r2SCAN predicts that In2Mg5Sr (#71) has a 5s orbital population per In atom (occupied states) of 1.7, an indium 5s band centre (filled states only, Fermi level at zero) of -5.70 eV, a 5p orbital population per In atom (occupied states) of 3.8 and an indium 5p band centre (filled states only, Fermi level at zero) of -1.90 eV.
r2SCAN+rVV10 predicts that Bi2In2Sn5 (#12) has a density of 8.18 g/cm^3.
r2SCAN+rVV10 gives Cs5P3Si (#62) a slope of E_g versus pressure of 20.3 meV/GPa, a calculated volume deformation potential of the band gap a_V of -0.38 eV, a calculated a_V (lowest direct gap) of -0.75 eV and a bulk modulus (K) of 18.6 GPa.
r2SCAN+rVV10 predicts that (NH4)2Pt(C2O4)2·2H2O (#14) has a 2p orbital population per N atom (occupied states) of 4.2, a band center ε_2p − E_VBM of occupied N states of -7.38 eV, a 1s orbital population per H atom (occupied states) of 0.4, a band center ε_1s − E_VBM of occupied H states of -7.61 eV, a 5d orbital population per Pt atom (occupied states) of 8.4 and a band center ε_5d − E_VBM of occupied Pt states of -1.19 eV.
r2SCAN+rVV10 predicts that Cl2F2Rb2Sn (#139) has a ΔE_hull of 72 meV atom⁻¹, an atomisation energy per atom of 3.66 eV atom⁻¹, a density of 3.65 g/cm^3 and a DFT+SOC formation energy of -2.291 eV atom⁻¹.
r2SCAN+rVV10 gives HgC4N3H5Cl2 (P21/m) an n-type DOS effective mass of 1.1 m₀, a conduction band effective density of states N_c at room temperature of 2.9e+19 cm^-3, a gap to the next-higher conduction band of 0.03 eV, a hole effective mass m_p* of 1.7 m₀, a m_h* (DOS) of 2.6 m₀ and a valence-band effective DOS at room temperature of 1.1e+20 cm^-3.
HSE06 predicts that Cs3H7Os (#42) has a calculated minimum vertical gap between the valence and conduction bands of 3.38 eV, a calculated band-gap energy (incl. SOC) of 3.23 eV and a calculated smallest direct gap including spin–orbit coupling (SOC) of 3.23 eV.
HSE06 predicts that As2PRu3Sc3 (#189) has a calculated band gap E_g of 0.00 eV.
r2SCAN+rVV10 shifted to the HSE06 gap predicts that AuO2Rb5Se (#123) has a calculated excess of the optical onset over the energy gap of 0.55 eV, a direct absorption edge (α = 10 μm⁻¹) of 3.74 eV, a linear absorption coefficient (direct transitions, 589 nm) of 0.00 per μm and a theoretical maximum power conversion efficiency of a 0.5 μm thick solar cell from direct absorption of 3.6 %.
r2SCAN predicts that AuCHf3 (#63) (remark: metallic, and in good metals electrons carry most of the heat) has a bulk modulus divided by modulus of rigidity of 1.88, a v_l of 4.50 km s⁻¹, a shear-wave speed c_s of 2.51 km s⁻¹, a mean sound velocity v_m of 2.79 km s⁻¹, a T_D of 321 K and a minimum lattice thermal conductivity κ_min of 0.79 W/m·K.
r2SCAN predicts that AuCuLaMg (#216) has an average atomic basin volume of lanthanum from Bader analysis of 21.5 Å^3, an average atomic basin volume of magnesium from Bader analysis of 8.0 Å^3, an average atomic basin volume of copper from Bader analysis of 24.7 Å^3 and an average atomic basin volume of gold from Bader analysis of 33.0 Å^3.
r2SCAN gives IrNi4Ti (#12) a magnetic polarization J of 0.096 T and a spin polarisation P(E_F) of 2 %.